Computed values

Calculations on the gas-phase ion-pair formation e⁻ + MoMeCl → MoMe⁺ + Cl⁻ + e⁻ with B2GP-PLYP-D3(BJ)//ωB97X-D3(BJ) (remark: not checked against measurements) yield a thermochemical threshold energy at 0 K of 7.80 eV.
With r2SCAN-D4//ωB97X-D3(BJ), we obtain for the gas-phase dissociative ionization e⁻ + SnCl2I → SnClI⁺ + Cl + 2 e⁻ (remark: not checked against measurements) a thermochemical threshold energy at 0 K of 11.28 eV.
Calculations on the gas-phase dissociative ionization e⁻ + Ga(MeCp)Me → Ga(MeCp) + CH3⁺ + 2 e⁻ with B2GP-PLYP-D3(BJ)//ωB97X-D3(BJ) (remark: not checked against measurements) yield a thermochemical threshold energy at 0 K of 10.04 eV.
With CCSD(T)//ωB97X-D3(BJ), we obtain for the gas-phase dissociative electron attachment e⁻ + SnH(NH2)2 → SnH(NH2)⁻ + NH2 (remark: not checked against measurements) a thermochemical threshold energy at 0 K of 1.02 eV.
With r2SCAN-D4//ωB97X-D3(BJ), we obtain for the gas-phase dissociative electron attachment e⁻ + iPrNH2 → (CH3)2CNH2 + H⁻ (parent molecule: isopropylamine) (remark: not checked against measurements) a thermochemical threshold energy at 0 K of 2.88 eV.
With B2GP-PLYP-D3(BJ)//ωB97X-D3(BJ), we obtain for the gas-phase dissociative ionization e⁻ + TeCl(OiPr) → Te(OiPr)⁺ + Cl + 2 e⁻ (remark: not checked against measurements) a thermochemical threshold energy at 0 K of 10.63 eV.
Calculations on the gas-phase ion-pair formation e⁻ + InHMeCl → InMeCl⁺ + H⁻ + e⁻ with B2GP-PLYP-D3(BJ)//ωB97X-D3(BJ) (remark: not checked against measurements) yield a thermochemical threshold energy at 0 K of 9.20 eV.
Calculations on F atom loss on electron ionization of gas-phase SnH2F (giving the loosely bound complex SnH2⁺ and 2e⁻) with r2SCAN-D4//ωB97X-D3(BJ) (remark: not checked against measurements) yield a thermochemical threshold energy at 0 K of 11.88 eV.
Calculations on the electron-impact fragmentation of ZnCl2(OH2) gas into the cation ZnCl(OH2)⁺ and the atomic anion Cl⁻ with PBE0-D3(BJ)//ωB97X-D3(BJ) (remark: not checked against measurements) yield a thermochemical threshold energy at 0 K of 7.75 eV.
With B2GP-PLYP-D3(BJ)//ωB97X-D3(BJ), we obtain for the gas-phase dissociative ionization e⁻ + YCl2(OMe) → YCl2⁺ + OCH3 + 2 e⁻ (remark: not checked against measurements) a thermochemical threshold energy at 0 K of 11.67 eV.
With B2GP-PLYP-D3(BJ)//ωB97X-D3(BJ), we obtain for the gas-phase dissociative electron attachment e⁻ + AuI2 → AuI⁻ + I (remark: not checked against measurements) a thermochemical threshold energy at 0 K of -0.10 eV.
Calculations on the dissociative attachment process e + SiCl(OH) → Cl + Si(OH)⁻ in the gas phase with CCSD(T)//ωB97X-D3(BJ) (remark: not checked against measurements) yield a thermochemical threshold energy at 0 K of 4.19 eV.
With PBE0-D3(BJ)//ωB97X-D3(BJ), we obtain for the gas-phase dissociative ionization e⁻ + AlCl2(OSiMe3) → AlCl2⁺ + OSiMe3 + 2 e⁻ (remark: not checked against measurements) a thermochemical threshold energy at 0 K of 13.38 eV.
With ωB97M-V//ωB97X-D3(BJ), we obtain for the gas-phase dissociative ionization e⁻ + Ni(PF3) → Ni⁺ + PF3 + 2 e⁻ (remark: not checked against measurements; unsure, as CCSD(T) disagrees) a thermochemical threshold energy at 0 K of 8.64 eV.
With CCSD(T)//ωB97X-D3(BJ), we obtain for the gas-phase dissociative ionization e⁻ + MoO(Me-amd) → Mo(Me-amd)⁺ + O + 2 e⁻ (Me-amd: N,N'-dimethylacetamidinato) (remark: not checked against measurements; some of this molecule's thresholds have a large triples correction) a thermochemical threshold energy at 0 K of 12.55 eV.
With PBE0-D3(BJ)//ωB97X-D3(BJ), we obtain for the gas-phase dissociative electron attachment e⁻ + AlCl2(NHtBu) → AlCl(NHtBu)⁻ + Cl (remark: not checked against measurements) a thermochemical threshold energy at 0 K of 3.33 eV.
With B2GP-PLYP-D3(BJ)//ωB97X-D3(BJ), we obtain for the gas-phase dissociative electron attachment e⁻ + CCl2BrI → CClBrI + Cl⁻ (remark: not checked against measurements) a thermochemical threshold energy at 0 K of -0.70 eV.
Calculations on the gas-phase dissociative ionization e⁻ + CF3CF=CHF → CF3CCHF + F⁺ + 2 e⁻ (parent molecule: (Z)-1,2,3,3,3-pentafluoropropene) with r2SCAN-D4//ωB97X-D3(BJ) yield a thermochemical threshold energy at 0 K of 22.60 eV.
With CCSD(T)//ωB97X-D3(BJ), we obtain for the gas-phase ion-pair formation e⁻ + ZnH(NEt2) → ZnH⁻ + NEt2⁺ (rearranged) + e⁻ (remark: not checked against measurements) a thermochemical threshold energy at 0 K of 7.61 eV.
With B2GP-PLYP-D3(BJ)//ωB97X-D3(BJ), we obtain for electron-impact production of H⁺ from gaseous OsH with neutral Os and 2 free electrons in the final state (remark: not checked against measurements) a thermochemical threshold energy at 0 K of 16.09 eV.
With CCSD(T)//ωB97X-D3(BJ), we obtain for the gas-phase dissociative ionization e⁻ + CrO2(NH2)2 → CrO(NH2)2 + O⁺ + 2 e⁻ (remark: not checked against measurements; some of this molecule's thresholds have a large triples correction; a structure keeps a stray imaginary mode) a thermochemical threshold energy at 0 K of 18.74 eV.
Calculations on the gas-phase dissociative ionization e⁻ + Zn(CH2tBu)Cl → ZnCl + CH2tBu⁺ (rearranged) + 2 e⁻ with ωB97M-V//ωB97X-D3(BJ) (remark: not checked against measurements) yield a thermochemical threshold energy at 0 K of 9.48 eV.
Calculations on the gas-phase dissociative electron attachment e⁻ + RuMeCl2 → RuMeCl⁻ + Cl with r2SCAN-D4//ωB97X-D3(BJ) (remark: not checked against measurements) yield a thermochemical threshold energy at 0 K of 1.96 eV.
Calculations on the gas-phase ion-pair formation e⁻ + TaF5(NCMe) → TaF5⁻ + MeCN⁺ + e⁻ (NCMe: acetonitrile) with ωB97M-V//ωB97X-D3(BJ) (remark: not checked against measurements) yield a thermochemical threshold energy at 0 K of 11.65 eV.